Calculated properties

Pb-substituted rutile TiO2 (12-f.u. supercell, 1 Pb_Ti, 1 oxygen vacancy), lowest arrangement found, stress-free, space group Pm, the ideal rutile cell's axes a ≤ b / DFT-LDA (remark: not checked against measurements; the rutile cell is partly reconstructed; the rutile cell can't hold a distortion that may lower it; the cell is polar, so this may be a frozen ferroelectric's response; undoped rutile TiO2 comes out much too soft; includes local shifts around the defects) / ionic polarization P_ion (nominal charges): 16.6 μC/cm²
substrate-free ZrO2 film 6 cation layers thick, cut parallel to the (100) plane of the monoclinic P21/c crystal, at +1.5% biaxial strain, bare / HSE06 on r2SCAN+rVV10 geometries (remark: not checked against measurements; the k-mesh can miss a band edge) / electron affinity (EA) based on the bulk conduction band edge, averaged over the top and bottom surfaces: 3.41 eV
Al(110) slab, initially bare, with N surface coverage of 13.3 atoms per square nanometre, 0.90 nm² cell / r2SCAN+rVV10 (remark: a rebuilt layer, which a real surface needn't reach) / pre-modification mean Bader charge of surface Al that becomes bonded to 3 added N: -0.07 e / post-modification mean Bader charge of surface Al bound to 3 added N: 2.38 e / average initial length of the Al–Al back bonds left unbroken by the modification, for surface Al atoms that bond to 3 added N: 2.793 Å / average length of the unbroken Al–Al back bonds after surface modification, for surface Al atoms with 3 added N attached: 3.006 Å
4H-SiC, v_Si–O_C pair, 4H polytype, charge -1, spin 1/2, on the hexagonal site of C and the quasi-cubic site of Si, about C1 symmetry, nucleus: C with 3 Si at 1.78 to 1.80 Å, 3.33 Å from the atom with the most spin / PBEsol on HSE06 geometries / ¹³C isotropic hyperfine parameter a_iso: 12.4 MHz / b(¹³C) (where A∥ = a + 2b): 4.27 MHz / atomic spin population (Voronoi partitioning): 0.049 electrons
interstitial hydrogen close to the interface between Al2O3 and Al0.25Ga0.75N(0001), 5.0 Å into the amorphous Al2O3 from interface 1, the Ga face, (0001), of Al0.25Ga0.75N against Al2O3, bonded to 1 O at charge +1, bonded to 2 Al at charge -1 / HISS (remark: one site in one model; shallow levels aren't counted; its depth differs with its charge) / equilibrium charge state with EF = E_VBM of Al0.25Ga0.75N: 1 e / charge state with the lowest formation energy for EF at the CBM of Al0.25Ga0.75N: -1 e
methylated amorphous SiO2 (a model of SiOCH), with 2.8 Si-CH3 and 1.4 OH per nm², reaction O-H* + MoO2Cl2 → O-MoO2Cl* + HCl at a full inhibitor layer of acetic acid (bound by AcOH + OH* → C2H3O2* + H2O; 0.7 per nm²), 1.45 nm² cell, gas at 10 Pa / transition-state theory on rev-vdW-DF2//r2SCAN+rVV10 (remark: not checked against measurements; one patch of a glass that a learned potential made; the slab may have a lower form; with estimated vibrations) / log10(r_net / s⁻¹) per site at 250 °C, competing reactions neglected: -6.8 / log10(r_net / s⁻¹) per site at 400 °C, competing reactions neglected: -5.3 / log10(r_net / s⁻¹) per site at 550 °C, competing reactions neglected: -4.3
reaction Al(hfac)(CH3)* → Al(CH3)* + hfac* on Cu(111), hfac: hexafluoroacetylacetonate / rev-vdW-DF2 (remark: this method missed its lab check; the top lies below the separated reactants or products) / activation barrier relative to the adsorbed reactant: 1.60 eV
S in place of one Al atom 2.1 Å below the Al/Co-terminated CoAl(110) surface / rev-vdW-DF2 (remark: this method missed its lab check on pure metals) / incorporation energy of S in place of Al (vs. gaseous H2S less H2 for S, crystalline Al for the removed atom): 1.36 eV / segregation energy relative to the equivalent site 4.1 Å below the surface (negative if this site is favored): -0.80 eV